First-principles data

[r2SCAN+rVV10] β-Si3N4(0001) with 6.0 NH2 and 6.0 NH per nm², band of the scissor of NH2 bonded to Si (2 modes per cell) at the reacting site before the step N-H* + SiMe2(NMe2)2 → N-SiMe2(NMe2)* + HNMe2, 1.5 nm² cell (remark: not checked against measurements): absolute IR intensity A per cell (E-field perpendicular to the surface) = 62 km/mol
[PBEsol] (10-10) surface of AlN with one NH2 group bonded to each outermost aluminum and one hydrogen atom to each outermost nitrogen, band of the Al-N stretch of NH2 bonded to Al (mixed with the motion of the slab's own bonds; one mode per cell) at the reacting site after the step N-H* + SiMe3(NMe2) → N-SiMe3* + HNMe2, in-plane cell area of 0.9 nm² (remark: not checked against measurements; the product may have lower forms): absolute IR intensity A per cell (E-field perpendicular to the surface) = 17 km/mol
[rev-vdW-DF2] bixbyite In2O3(111) hydroxylated to 3.4 bridging OH groups per nm², band of the O-H stretch of OH bonded to two In (one mode per cell) at the reacting site before the step O-H* + HfCl4 → O-HfCl3* + HCl, in-plane cell area of 1.8 nm² (remark: not checked against measurements): absolute IR intensity A per cell (E-field perpendicular to the surface) = 13 km/mol
[r2SCAN+rVV10] α-cristobalite SiO2(101) surface with 4.9 single silanol groups per nm², band of the antisymmetric Mo-Cl stretch of Cl bonded to Mo (the higher in wavenumber of 2 such; one mode per cell) at the reacting site before the step O-MoCl4* + H2O + H2O → O-MoCl3(OH)* + HCl + H2O (earlier: MoCl5 binds at O-H and loses Cl as HCl), in-plane cell area of 1.6 nm² (remark: not checked against measurements): absolute IR intensity A per cell (E-field perpendicular to the surface) = 0.3 km/mol
[PBEsol] clean (2 × 1) Si(001) surface, band of the As-H stretch of AsH2 bonded to Ge (the lower in wavenumber of 2 such; one mode per cell) at the reacting site after the step AsH3(g) → AsH2* + H* (at neighbouring atoms of two dimers in one row (bare Ge and bare Ge)), in-plane cell area of 2.4 nm² (remark: not checked against measurements; the product may have lower forms; rough, from few k-points): IR intensity per cell summed over both in-plane directions = 3.2 km/mol
[PBEsol] bare Mo(110), band of the in-plane vibration of H bonded to three Mo (mixed with the up-and-down vibration of H bonded to three Mo; the higher in wavenumber of 2 such; one mode per cell) at the reacting site before the step Br* + H* → HBr (earlier: HBr dissociates at a bond to H), 1.1 nm² cell (remark: not checked against measurements): absolute IR intensity A per cell (E-field perpendicular to the surface) = 0.4 km/mol
[PBEsol] hydroxylated (0001) surface of hexagonal La2O3 with 10.0 OH groups per square nanometer, band of the bend of OH bonded to three La (mixed with the bend of OH bonded to two La; the 5th highest in wavenumber of 6 such; 6 modes per cell), in-plane cell area of 1.2 nm² (remark: not checked against measurements; one of several forms of this termination): absolute IR intensity A per cell (E-field perpendicular to the surface) = 21 km/mol
[PBEsol] GaN(0001) with three NH2 and one NH3 per four surface Ga atoms (one adsorbate on each), band of the rock of NH3 bonded to Ga (mixed with the rock of NH2 bonded to Ga; wag of NH2 bonded to Ga; the lower in wavenumber of 2 such; 5 modes per cell), in-plane cell area of 1.0 nm² (remark: not checked against measurements; the slab has an unscreened polarization field): absolute IR intensity A per cell (E-field perpendicular to the surface) = 6.5 km/mol
[PBEsol] clean AlAs(110), band of the rock of CH3 bonded to C (mixed with the C-C stretch of CH3 bonded to C; the 3rd highest in wavenumber of 3 such; 3 modes per cell) at the reacting site after the step AsH2C(CH3)3(g) → AsHC(CH3)3* + H* (at two bonded surface atoms (bare Al and bare As)), in-plane cell area of 1.4 nm² (remark: not checked against measurements; the product may have lower forms): absolute IR intensity A per cell (E-field perpendicular to the surface) = 0.2 km/mol
[PBEsol] Ge(110) covered with hydrogen except at the reacting site, band of the umbrella of SiH3 bonded to Ge (one mode per cell) at the reacting site after the step SiH4(g) → SiH3* + H* (at two bonded surface atoms (bare Ge and bare Ge)), in-plane cell area of 1.4 nm² (remark: not checked against measurements; the product may have lower forms): absolute IR intensity A per cell (E-field perpendicular to the surface) = 80 km/mol
[r2SCAN+rVV10] hydroxylated α-Al2O3(0001), with 15.3 bridging OH per nm², band of the O-H stretch of OH bonded to two Al (the lower in wavenumber of 2 such; one mode per cell) at the reacting site before the step O-H* + SiMe3(NMe2) → O-SiMe3* + HNMe2, 1.4 nm² cell (remark: not checked against measurements): absolute IR intensity A per cell (E-field perpendicular to the surface) = 7.1 km/mol
[r2SCAN+rVV10] bare Ru(0001), band of the wag of NH2 bonded to two Ru (one mode per cell) at the reacting site after the step NH3 → NH2* + H* (NH3 dissociates at a bond to H), 1.0 nm² cell (remark: not checked against measurements; the product may have lower forms): absolute IR intensity A per cell (E-field perpendicular to the surface) = 0.1 km/mol